{"formula": "tetragonal Ta7Mo", "sg": "P4/mmm", "case": "-1% biaxial strain in the (001) plane", "xc": "PBEsol+DMFT", "largest local d moment surviving at long times in the paramagnet [Bohr magnetons]": 0.115, "largest instantaneous d-shell magnetic moment [Bohr magnetons]": 1.739, "ratio of the quasiparticle effective mass to the band mass": 1.012}